When Co on Ge's site in diamond-cubic Ge (Fd-3m) (at the measured lattice, charge -1, spin 1, about C3v symmetry, nucleus: Co with 4 Ge at 2.36 to 2.39 Å, part of the defect and with the most spin) is calculated with PBEsol on HSE06 geometries (remark: transition-metal guests' couplings missed their lab check; a mean over unlike nuclei or directions; sensitive to the k-mesh; the orbital term is left out, and may be large), the isotropic ⁵⁹Co hyperfine coupling a is -34.9 MHz and the axial ⁵⁹Co hyperfine coupling b (A∥ = a + 2b) is -30.3 MHz.
We ran r2SCAN on HSE06 geometries on interstitial Co in zinc-blende GaAs (F-43m) (charge +1, spin 1, about Td symmetry, nucleus: Co with 4 Ga at 2.57 Å and 6 As at 2.83 Å, part of the defect and with the most spin) (remark: transition-metal guests' couplings missed their lab check; the orbital term is left out, and may be large; in a test radical the isotropic part was over 25% off the all-electron value) and found that its isotropic ⁵⁹Co hyperfine coupling a is -96.2 MHz and its axial ⁵⁹Co hyperfine coupling b (A∥ = a + 2b) is 0.00 MHz.
We ran r2SCAN on HSE06 geometries on Ti-site Co (Co$_\text{Ti}$) in antiferrodistortive SrTiO$_3$ (charge +1, spin 1, about C1 symmetry, nucleus: Co with 6 O at 1.75 to 1.99 Å, part of the defect and with the most spin) (remark: transition-metal guests' couplings missed their lab check; a lower, rearranged state exists; some of the distortion may be the host's own; the orbital term is left out, and may be large; in a test radical the isotropic part was over 25% off the all-electron value) and found that its isotropic ⁵⁹Co hyperfine coupling a is -88.6 MHz and its axial ⁵⁹Co hyperfine coupling b (A∥ = a + 2b) is 59.1 MHz.
When In on Si's site next to interstitial Co in diamond cubic Si (Fd-3m) (charge 0, spin 1, about C3v symmetry, nucleus: Co with 9 Si at 2.46 to 2.80 Å and 1 In at 2.57 Å, part of the defect and with the most spin) is calculated with DD-PBE0 on HSE06 geometries (remark: transition-metal guests' couplings missed their lab check; the orbital term is left out, and may be large), the isotropic ⁵⁹Co hyperfine coupling a is -115 MHz and the axial ⁵⁹Co hyperfine coupling b (A∥ = a + 2b) is 12.6 MHz.